NiCoMn<sub>2</sub> (Pmmm, no. 47) was studied in DFT (PBE), where its longest distance from Co to its first shell of neighbours equals 2.515 Å.